Computed values

| Formula | Space group | Case | experiment | Theory | Remark | Result |
|---|---|---|---|---|---|---|
| TlAlSe$_2$ | No. 140 | - | - | rev-vdW-DF2 | - | frequency of the highest optical mode at Γ in the computed cell 385.9 1/cm |
| Mn$_3$Ir | No. 194 | (10$\bar{1}$0) facet, 8.8 Å film | - | DFT (PBE) | doubtful | N(E) within ~0.2 eV of E$_F$ 0.994 states/eV per atom |
| Fe$_6$Sn$_3$Si$_2$Ge | No. 187 | - | - | DFT (PBE) | - | N(E) within ~0.4 eV of E$_F$ 0.869 states/eV per atom; spin polarization near the Fermi level -50.04 %; maximum local spin moment 1.401 Bohr magnetons |
| YAgW$_2$O$_8$ | No. 12 | - | - | DFT (PBE) | doubtful: it includes the strain energy of another functional's geometry | formation energy per atom -2.23 eV atom⁻¹ |
| B2 ruthenium aluminide | No. 221 | (1 1 0) facet, 17.0 Å film | - | DFT (PBEsol) | - | WF 4.81 eV |
| zirconium diboride (ZrB$_2$) | No. 65 | - | - | DFT (PBE) | doubtful | c lattice constant 3.535 angstrom |
| Ag$_4$GeCS$_6$ | No. 8 | - | - | DFT (LDA) | - | electron band mass 0.48 m_0 |
| Zr$_2$Ga | No. 140 | - | a = 6.712, c = 5.443 Å (CuAl2 type) | DFT (PBE) | - | length of lattice vector a 6.719 angstrom; c lattice constant 5.448 angstrom |
| ZB indium phosphide | - | (1 1 0) facet, 16.6 Å film | surface energy 0.86 J/m² (single crystal, (110) face, indentation bend fracture) | PET-MAD-S 1.6 (machine-learned potential) | - | γ$_{surf}$ 0.72 J/m2 |
| PtCuAl$_4$ | No. 97 | - | - | DFT (PBE) | doubtful: it includes the strain energy of another functional's geometry | formation energy per atom -0.45 eV atom⁻¹ |
| BiFeO$_2$S | No. 99 | neutral Bi-on-Fe antisite (Bi$_{\mathrm{Fe}}$), 30-atom cell, from the pure elements | - | DFT (PBE) | - | E$_{form}$ 1.61 eV |
| CuAu-type NaBi | - | - | - | PBE+D3(BJ) | - | N(E) within ~0.4 eV of E$_F$ 0.363 states/eV per atom |
| SiH | No. 164 | 2D sheet, 3 layers | - | r2SCAN+D3(BJ) | - | out-of-plane distance between the outermost atoms 13.71 angstrom; mean interlayer spacing ⟨d⟩ 5.003 angstrom |
| Ca$_2$PbF$_6$ | No. 164 | (10$\bar{1}$0) facet, 3.5 Å film | - | PBE0@PBE | - | computed direct band gap 7.013 eV |
| ordered TiGe$_{0.25}$Si$_{1.75}$ | No. 5 | Ta-for-Ti substitution (Ta$_{\mathrm{Ti}}$) (site 2 of 3), 1 in 8 | - | WC | - | N(E) within ~0.4 eV of E$_F$ 0.320 states/eV per atom |
| Hf$_3$TiC$_2$N$_2$ | No. 99 | - | - | PET-OMAD-S (machine-learned potential) | without LO-TO splitting | maximum zone-center phonon frequency (no LO-TO splitting) 634 1/cm |
| ReRu | No. 166 | - | - | DFT (LDA) | - | N(E) within ~0.4 eV of E$_F$ 0.949 states/eV per atom |
| barium iron niobate (Ba$_2$FeNbO$_6$) | No. 123 | - | - | DFT (PBEsol) | not the ground state | length of lattice vector a 3.984 angstrom; c lattice constant 8.204 angstrom |
| Nb3AlC2 | P63/mmc | neutral Nb vacancy (3-fold site), 48-atom cell | - | PW91 | - | N(E) within ~0.4 eV of E$_F$ 0.304 states/eV per atom |
| HfZrVSe6 | - | sheet | - | DFT (PBE) | - | computed bandgap 0.00 eV |
| Hf$_4$AgIn | No. 12 | (1 0 0) facet, 11.6 Å film | - | DFT (PBE) | - | WF 3.92 eV |
| Ti$_2$AgLi | No. 99 | Hf-for-Ti substitution (Hf$_{\mathrm{Ti}}$) (next to 4 Li and 8 Ti), 25% Hf | - | r2SCAN+D3(BJ)-ATM+SOC | - | N(E) within ~0.4 eV of E$_F$ 0.513 states/eV per atom |
| alpha-silver(II) fluoride | - | 2D sheet, 4 layers | - | r2SCAN+D3(BJ) | - | average nearest-neighbour interatomic distance 2.074 angstrom; out-of-plane distance between the outermost atoms 9.936 angstrom; mean interlayer spacing ⟨d⟩ 2.850 angstrom |
| In$_3$GaAs$_2$Sb$_2$ | No. 6 | Te-for-As substitution (Te$_{\mathrm{As}}$) (5-fold site), 1 in 8 | - | DFT (PBEsol) | - | length of lattice vector a 6.226 angstrom; lattice parameter b 5.668 angstrom; c lattice constant 6.261 angstrom; ⟨d⟩ from the doped site to its 5 NNs 3.000 angstrom; relative change in volume per atom 1.608 % |
| ruthenium diboride (RuB$_2$) | No. 59 | neutral B vacancy (V$_{\mathrm{B}}$), 24-atom cell, B-rich | - | DFT (LDA) | doubtful: it includes the strain energy of another functional's geometry | E$_{form}$ 1.50 eV |
| TaVO$_5$ | No. 11 | (0 1 0) facet, 3.7 Å film | - | r2SCAN+rVV10 | - | ionization potential 7.20 eV |
| Sc$_2$GaAl$_3$N$_6$ | No. 12 | - | - | DFT (PBE) | - | length of lattice vector a 9.500 angstrom; lattice parameter b 4.326 angstrom; c lattice constant 6.031 angstrom; D$_{calc}$ 4.567 g/cm^3; average nearest-neighbour interatomic distance 2.101 angstrom; β (conventional cell) 107.8 deg |
| Ge$_2$SiN$_4$ | No. 160 | - | - | hybrid DFT (HSE06) | - | computed widest band gap in the vicinity of the Fermi level 3.264 eV; computed HOMO-LUMO energy gap ΔE$_{HL}$ 3.264 eV |
| L12 LiAl$_3$ | - | (1 1 1) facet, 6.9 Å film | - | LDA (VWN) | doubtful: it includes the strain energy of another functional's geometry | γ$_{surf}$ 0.94 J/m2 |
| PtPdZn$_2$ | No. 63 | (0 1 0) facet, 8.1 Å film | - | PET-OMAD-S (machine-learned potential) | - | γ$_{surf}$ 1.55 J/m2 |
| orthorhombic antimony selenide | - | - | band gap 1.2 eV (orthorhombic) | r2SCAN+D4 | - | computed bandgap 1.02 eV |
| antifluorite potassium hexachloroplatinate | - | (1 1 0) facet, 10.3 Å film | - | BLYP | - | computed direct band gap 1.802 eV |